Crystal & Case & Method & Remark & Ta 4f7/2 chemical shift referenced to the substrate's own Ta 4f7/2 line [eV] \\
\hline
bare, distorted (100) surface of cubic TaN & surface Ta atom (bonded to 5 N, and to O of the adsorbate; 0.5 Å below the adsorbate-free surface's top heavy atom; one of 2 alike) beside the adsorbed product of the step MoO2Cl2 → MoO2Cl* + Cl*, coverage 0.65 × 10¹⁴ cm⁻² & PBEsol ΔSCF on r2SCAN+rVV10 geometries & its lab check passed, but had no case like this; the thin slab distorts; the surface is metastable, as it has a lower form; the program warned about the relaxation's electronic state; the slab is probably too thin, so it may be 0.4 eV off; the product may have lower forms & 0.17 \\